First-principles data

With PBE0-D3(BJ)//ωB97X-D3(BJ), we obtain for the gas-phase ion-pair dissociation e⁻ + ZrOI → ZrO⁺ + I⁻ + e⁻ (remark: not checked against measurements) a 0 K thermochemical limit for the reaction of 7.24 eV.
Calculations on the loss of one O atom from adsorbed NCCHO to the Cu(111) surface, leaving CHCN* and O* with harmonic transition-state theory on rev-vdW-DF2 (remark: this method missed its lab check on barriers) yield a log10 of the forward rate constant in s⁻¹ at 200 °C of -0.3, a log10 of the forward rate constant in s⁻¹ at 300 °C of 1.9, a log10 of the forward rate constant in s⁻¹ at 400 °C of 3.4, a log10 k$_b$ (s⁻¹ per site, unit coverages) at 300 °C of 3.0 and a log10 of the reactive sticking probability at 300 °C of -9.1.
Calculations on a pair of neutral Xe and Os atoms in vacuum (lowest electronic state found, head-on collision, vs. center-of-mass energy) with scalar-relativistic CCSD(T) (remark: not checked against measurements; lacks spin-orbit coupling, which matters here) yield a distance of closest approach at 1 eV of 2.497 angstrom, a distance of closest approach at 10 eV of 1.847 angstrom, a distance of closest approach at 30 eV of 1.578 angstrom and a distance of closest approach at 100 eV of 1.286 angstrom.
With DFT-r2SCAN, we obtain for a Ga atom (bonded to 5 O; 3.11 Å from the defect) at interstitial H (charge -1; as H on metal; nearest metals Ga at 1.5 Å, In at 3.0 Å, In at 3.0 Å, Ga at 3.1 Å and Ga at 3.2 Å) in amorphous In-Ga-O with In:Ga = 1:2 (remark: not checked against measurements; a learned potential made the glass; usually not the lowest form at this charge; without the cell's charged background, about 0.2 eV higher per unit of positive charge; with the core hole its sign may differ) an initial-state chemical shift of the Ga 1s binding energy from its mean in the defect-free film of 0.05 eV and a change in the atom's initial-state Ga 1s binding energy on introducing the defect of 0.00 eV.